Computed values

With DFT (LDA), we obtain for w-BAs an elastic stiffness c33 of 394.8 GPa and an elastic stiffness c44 of 111.9 GPa.